Simulation summary

a free-standing (101) film of 6 cation layers cut from tetragonal (P42/nmc) Hf0.5Zr0.5O2, indexed on a 3.6 × 3.6 × 5.2 Å cell, Hf and Zr in alternate planes, with 2 H2O taken up on each face, doped with 2 N for O and 1 O vacancy per 45 Å² cell, dopants in the second cation layer at the face with the higher vacuum level before doping / r²SCAN+rVV10 (remark: this method missed its lab check; includes a lasting rearrangement of the host) / ΔE_seg referenced to the centre of the slab (negative favours segregation): -0.100 eV per N